{"compound": "tetragonal ZrGeO4", "space_group": "I4_1/a", "system": "biaxially strained by +0.8% in the (100) plane", "method": "DFT-HSE06", "lowest q = 0 optical phonon frequency ν_opt (minus sign if imaginary) [cm^-1]": 169.4}
{"compound": "monoclinic Be2ZnCdSe4", "space_group": "Pm", "method": "DFT-PBEsol", "mean atomic volume [Å³ per atom]": 20.6}
{"compound": "Hg2Be2SSe3", "space_group": "P3m1", "method": "DFT-PBEsol", "remark": "without LO-TO splitting", "highest-frequency Γ mode without LO–TO splitting [cm^-1]": 597}
{"compound": "tetragonal Ag2HgGeTe4", "space_group": "I-42m", "system": "biaxially strained by +1% in the (100) plane", "method": "PET-OMat-S+D3(BJ) (machine-learned potential)", "mean atomic volume [Å³ per atom]": 31.9}